Formula  Symmetry  Method  Result
Al1 H4 K1  I4_1/a  r2SCAN meta-GGA  calculated direct gap Eg^dir 5.43 eV
C18H18ClN3O4  P1  r²SCAN+rVV10  calculated direct gap Eg^dir 3.24 eV
C3H8N4O2  P2_1/c  HSE06 hybrid DFT  calculated direct gap Eg^dir 4.49 eV; calculated Eg (with SOC) 4.47 eV
Bi1 In1 O3  C2/c  HSE06 hybrid DFT  calculated direct gap Eg^dir 4.22 eV; calculated Eg (with SOC) 3.95 eV; calculated spin-orbit-corrected direct band-gap energy 3.98 eV
N2 O2 Ra1 Si2  Pbcn  r2SCAN meta-GGA  calculated direct gap Eg^dir 3.98 eV; calculated Eg (with SOC) 4.01 eV
C12H23N2P  Cmc21  HSE06 hybrid DFT  calculated direct gap Eg^dir 4.62 eV; calculated Eg (with SOC) 4.62 eV
Cs1 Gd1 S4  P4/nbm  r²SCAN+rVV10  calculated direct gap Eg^dir 1.72 eV
YAgHfS4  Imma  HSE06 hybrid DFT  calculated direct gap Eg^dir 1.66 eV; calculated Eg (with SOC) 1.66 eV; calculated spin-orbit-corrected direct band-gap energy 1.66 eV
GdAg3P2S8  C2/c  r2SCAN meta-GGA  calculated direct gap Eg^dir 2.20 eV
Zn2GeSiN4  P21  GW (G₀W₀@r²SCAN)  calculated direct gap Eg^dir 4.45 eV; quasiparticle renormalization factor Z at the VBM 0.79; CBM quasiparticle weight Z 0.82; calculated Eg (with SOC) 4.45 eV; calculated spin-orbit-corrected direct band-gap energy 4.45 eV
Ag1 Cl6 Na1 Pb2  R3  HSE06 hybrid DFT  calculated direct gap Eg^dir 4.71 eV; calculated Eg (with SOC) 3.70 eV; calculated spin-orbit-corrected direct band-gap energy 3.70 eV
Ba4 Cl10 K1  C2/m  HSE06 hybrid DFT  calculated direct gap Eg^dir 2.09 eV
Ca2 F18 Zn7  P-1  r2SCAN meta-GGA  calculated direct gap Eg^dir 4.91 eV
Li2PtBr6  P-31m  HSE06 hybrid DFT  calculated direct gap Eg^dir 2.82 eV; calculated Eg (with SOC) 2.65 eV; calculated spin-orbit-corrected direct band-gap energy 2.79 eV
Br4 I2 Rb2 U1  C2/m  HSE06 hybrid DFT  calculated direct gap Eg^dir 2.92 eV
AsPSe3  Ima2  r²SCAN+rVV10  calculated direct gap Eg^dir 1.60 eV
O12 Sc5 Tc2  C2/m  HSE06 hybrid DFT  calculated direct gap Eg^dir 1.68 eV
C6H10Cl2N2O  P-1  HSE06 hybrid DFT  calculated direct gap Eg^dir 4.62 eV; calculated Eg (with SOC) 4.58 eV
Cr2 O7 Sc2  C2/m  HSE06 hybrid DFT  calculated direct gap Eg^dir 3.46 eV
Ga3 Ge2 Nb1 O14 Sr3  P321  HSE06 hybrid DFT  calculated direct gap Eg^dir 5.23 eV; calculated Eg (with SOC) 5.15 eV
Mg1 O4 Pt1 Zn1  Imma  HSE06 hybrid DFT  calculated direct gap Eg^dir 2.70 eV; calculated Eg (with SOC) 2.77 eV; calculated spin-orbit-corrected direct band-gap energy 2.77 eV
Fr1 I5 K4  Immm  HSE06 hybrid DFT  calculated direct gap Eg^dir 4.80 eV; calculated Eg (with SOC) 4.46 eV; calculated spin-orbit-corrected direct band-gap energy 4.46 eV
Bi1 La2 Se6 Tl3  C2/m  HSE06 hybrid DFT  calculated direct gap Eg^dir 2.12 eV; calculated Eg (with SOC) 0.94 eV; calculated spin-orbit-corrected direct band-gap energy 1.64 eV
C1 Li1 O7 P1 Sn1  P2_1/m  HSE06 hybrid DFT  calculated direct gap Eg^dir 5.50 eV; calculated Eg (with SOC) 5.41 eV; calculated spin-orbit-corrected direct band-gap energy 5.50 eV